Computed values

When the isolated neutral Tc–Bi diatomic system (lowest electronic state found, head-on collision, by centre-of-mass energy) is calculated with scalar-relativistic r2SCAN (remark: not checked against measurements; r2SCAN's free Tc atom has a configuration that isn't the lowest in CCSD(T); lacks spin-orbit coupling, which matters here), the minimum approach distance at an energy of 1 eV is 2.064 Å, the minimum approach distance at an energy of 3 eV is 1.971 Å, the minimum approach distance at an energy of 10 eV is 1.792 Å, the minimum approach distance at an energy of 30 eV is 1.565 Å and the minimum approach distance at an energy of 100 eV is 1.272 Å.
We ran scalar-relativistic r2SCAN on the isolated neutral K–Xe diatomic system (lowest electronic state found, head-on collision, by centre-of-mass energy) (remark: not checked against measurements) and found that its minimum approach distance at an energy of 1 eV is 2.702 Å, its minimum approach distance at an energy of 3 eV is 2.352 Å, its minimum approach distance at an energy of 10 eV is 1.956 Å, its minimum approach distance at an energy of 30 eV is 1.582 Å, its minimum approach distance at an energy of 100 eV is 1.192 Å and its minimum approach distance at an energy of 300 eV is 0.879 Å.
When the isolated neutral Ca–Sb diatomic system (lowest electronic state found, head-on collision, by centre-of-mass energy) is calculated with scalar-relativistic ωB97M-V (remark: not checked against measurements), the minimum approach distance at an energy of 1 eV is 2.250 Å, the minimum approach distance at an energy of 3 eV is 2.057 Å, the minimum approach distance at an energy of 10 eV is 1.762 Å, the minimum approach distance at an energy of 30 eV is 1.463 Å, the minimum approach distance at an energy of 100 eV is 1.144 Å and the minimum approach distance at an energy of 300 eV is 0.856 Å.
When the isolated neutral Sc–Mn diatomic system (lowest electronic state found, head-on collision, by centre-of-mass energy) is calculated with scalar-relativistic PBE0 (remark: not checked against measurements), the minimum approach distance at an energy of 1000 eV is 0.4994 Å and the minimum approach distance at an energy of 3000 eV is 0.3337 Å.